Computed values

crystal & case & functional & remark & ¹⁷⁷Hf isotropic hyperfine parameter a_iso [MHz] & ¹⁷⁷Hf dipolar HFC A_dip (A∥ = A_iso + 2A_dip) [MHz] \\
\hline
ferroelectric orthorhombic hafnium oxide & silicon dopant on a hafnium site paired with a lanthanum dopant on a hafnium site, charge 0, spin 1/2, about C1 symmetry, nucleus: Hf with 7 O at 2.05 to 2.31 Å, 2.16 Å from the atom with the most spin & PBEsol on HSE06 geometries & a lower, rearranged state exists; the electron may be partly the host's own; the isotropic part lacks core polarization & -3.79 & 2.18 \\